crystal & case & theory & remark & result \\
\hline
ZrSSe(Se-Zr-S)/SnSe2 in AbC BcA stacking, ZrSSe on top and its atoms listed from the bottom & stacking listed bottom to top, anions in uppercase, layers strained to a common in-plane lattice constant & HSE06-D3(BJ) on r2SCAN+rVV10 geometries & not checked against measurements & ΔV (top vacuum − bottom vacuum) 127.4 mV \\
HfSSe(Se-Hf-S)/HfS2, halfway between AbC AbC and AbC BcA, HfSSe on top and its atoms listed from the bottom & stacking listed bottom to top, anions in uppercase, layers strained to a common in-plane lattice constant & HSE06-D3(BJ) on r2SCAN+rVV10 geometries & not checked against measurements & ΔV (top vacuum − bottom vacuum) 26.4 mV \\
an antiparallel bilayer of GaSe-type AlSe on SnS2 in AbC BaaB stacking & sites lettered from the bottom, anions in capitals, strained to a common lattice & optB86b-vdW & not checked against measurements & ΔV (top vacuum − bottom vacuum) 90.0 mV; interlayer shear phonon frequency with the layers treated as rigid 16.1 cm^-1; rigid-layer LBM frequency 30.7 cm^-1 \\
bilayer of GaSe-type Ga2SSe (S-Ga-Ga-Se from the bottom) on HfS2 in AbC BaaB stacking & stacking listed bottom to top, anions in uppercase, layers strained to a common in-plane lattice constant & optB86b-vdW & not checked against measurements & ΔV (top vacuum − bottom vacuum) 212.7 mV; interlayer shear phonon frequency with the layers treated as rigid 12.7 cm^-1; rigid-layer LBM frequency 28.5 cm^-1 \\
an antiparallel bilayer of MgCl2 on SnS2 midway between AbC AcB and AbC BaC stacking & sites lettered from the bottom, anions in capitals, strained to a common lattice & HSE06-D3(BJ) on r2SCAN+rVV10 geometries & not checked against measurements & ΔV (top vacuum − bottom vacuum) 62.5 mV \\
parallel bilayer of H-WTe2 on ZrS2 in AbC AbA stacking & stacking listed bottom to top, anions in uppercase, layers strained to a common in-plane lattice constant & optB86b-vdW & not checked against measurements; rough, as the gap is nearly or fully closed & ΔV (top vacuum − bottom vacuum) 635.0 mV; interlayer shear phonon frequency with the layers treated as rigid 19.3 cm^-1; rigid-layer LBM frequency 33.2 cm^-1 \\
bilayer of boron phosphide on WSSe (S-W-Se from the bottom) midway between AbA Bc and AbA Ca stacking & stacking listed bottom to top, anions in uppercase, layers strained to a common in-plane lattice constant & rev-vdW-DF2 & not checked against measurements & ΔV (top vacuum − bottom vacuum) 824.2 mV \\
bilayer of MoSiGeN4 (N-Si-N-Mo-N-Ge-N from the bottom) on MoSi2N4 in AbBcBbA BaAcAaB stacking & stacking listed bottom to top, anions in uppercase, layers strained to a common in-plane lattice constant & HSE06-D3(BJ) on r2SCAN+rVV10 geometries & not checked against measurements & ΔV (top vacuum − bottom vacuum) -586.1 mV \\
a parallel bilayer of GaSe-type AlSe on PtSe2 in AbC BccB stacking & sites lettered from the bottom, anions in capitals, strained to a common lattice & HSE06-D3(BJ) on r2SCAN+rVV10 geometries & not checked against measurements & ΔV (top vacuum − bottom vacuum) 105.0 mV \\
a bilayer of ZrSSe (Se-Zr-S from the bottom) on SnS2 in AbC CaB stacking & sites lettered from the bottom, anions in capitals, strained to a common lattice & HSE06-D3(BJ) on r2SCAN+rVV10 geometries & not checked against measurements & ΔV (top vacuum − bottom vacuum) -42.2 mV \\